## Rb2Ni2Ta4O13 [C2/m]
PBE+U results
atomic volume: 14.4 Å³/atom

## ReS2Se2W, 2D slab
r²SCAN results
D(E) averaged from about 0.2 eV below to about 0.2 eV above EF: 0.481 states/eV per atom

## ordered WGe0.25Si1.75 [Pm], (001) plane strained biaxially by -1.6%
GGA-PBE results
cell length a: 4.501 angstrom
unit-cell edge length b: 4.517 angstrom
c-axis length: 7.992 angstrom
ρ: 10.27 g/cm³
average nearest-neighbor distance ⟨dNN⟩: 2.592 angstrom
minimum distance from Ge to its nearest neighbors: 2.624 angstrom

## Si5Sn [P3m1], (0001) plane strained biaxially by -2.4%
r²SCAN results
cell length a: 3.880 angstrom
c-axis length: 9.881 angstrom
ρ: 3.340 g/cm³
average nearest-neighbor distance ⟨dNN⟩: 2.372 angstrom
minimum distance from Si to its nearest neighbors: 2.333 angstrom
largest Si–ligand distance in the first coordination shell: 2.588 angstrom